Computed values

- gaseous Mo(MeCp)⁻, septet, anion of: (methylcyclopentadienyl)molybdenum: r2SCAN-D4//ωB97X-D3(BJ) (remark: the quintet is spin-contaminated, so the true gap may differ much) electronic energy at spin multiplicity 5 referenced to multiplicity 7 0.68 eV
- gaseous CoF4⁺, septet, cation of: cobalt tetrafluoride: ωB97M-V//ωB97X-D3(BJ) (remark: the quintet is spin-contaminated, so the true gap may differ much; a ground state's spin is unsure) electronic energy at spin multiplicity 5 referenced to multiplicity 7 0.10 eV
- gaseous CrCp⁻, septet, anion of: (cyclopentadienyl)chromium: B2GP-PLYP-D3(BJ)//ωB97X-D3(BJ) (remark: the quintet is spin-contaminated, so the true gap may differ much) electronic energy at spin multiplicity 5 referenced to multiplicity 7 0.48 eV
- gaseous MnCpF⁻, septet, anion of: (cyclopentadienyl)fluoromanganese: ωB97M-V//ωB97X-D3(BJ) (remark: a ground state's spin is unsure; the ion may have a lower form) electronic energy at spin multiplicity 5 referenced to multiplicity 7 -0.31 eV
- gaseous CrI⁻, septet, anion of: chromium monoiodide: ωB97M-V//ωB97X-D3(BJ) (remark: the quintet is spin-contaminated, so the true gap may differ much; a ground state's spin is unsure) electronic energy at spin multiplicity 5 referenced to multiplicity 7 0.14 eV
- gaseous Mn(iPr-amd), name: (N,N'-diisopropylacetamidinato)manganese: PBE0-D3(BJ)//ωB97X-D3(BJ) (remark: the quintet is spin-contaminated, so the true gap may differ much) electronic energy at spin multiplicity 5 referenced to multiplicity 7 0.64 eV
- gaseous MnS⁻, septet, anion of: manganese monosulfide: r2SCAN-D4//ωB97X-D3(BJ) (remark: the quintet is spin-contaminated, so the true gap may differ much; a ground state's spin is unsure) electronic energy at spin multiplicity 5 referenced to multiplicity 7 0.34 eV
- gaseous Mo(EtCp)⁻, septet, anion of: (ethylcyclopentadienyl)molybdenum: B2GP-PLYP-D3(BJ)//ωB97X-D3(BJ) (remark: the quintet is spin-contaminated, so the true gap may differ much) electronic energy at spin multiplicity 5 referenced to multiplicity 7 0.54 eV
- gaseous Mo(O2CH)⁻, septet, anion of: (formato)molybdenum: r2SCAN-D4//ωB97X-D3(BJ) (remark: a ground state's spin is unsure) electronic energy at spin multiplicity 5 referenced to multiplicity 7 0.34 eV
- gaseous Cr(PF3), name: (trifluorophosphine)chromium: r2SCAN-D4//ωB97X-D3(BJ) (remark: the quintet is spin-contaminated, so the true gap may differ much) electronic energy at spin multiplicity 5 referenced to multiplicity 7 0.87 eV
- gaseous CrCl⁻, septet, anion of: chromium monochloride: ωB97M-V//ωB97X-D3(BJ) (remark: the quintet is spin-contaminated, so the true gap may differ much; a ground state's spin is unsure) electronic energy at spin multiplicity 5 referenced to multiplicity 7 0.00 eV
- gaseous ReBr, name: rhenium monobromide: B2GP-PLYP-D3(BJ)//ωB97X-D3(BJ) (remark: a ground state's spin is unsure) electronic energy at spin multiplicity 5 referenced to multiplicity 7 0.05 eV
- gaseous MnCl, name: manganese monochloride: r2SCAN-D4//ωB97X-D3(BJ) (remark: the quintet is spin-contaminated, so the true gap may differ much) electronic energy at spin multiplicity 5 referenced to multiplicity 7 0.81 eV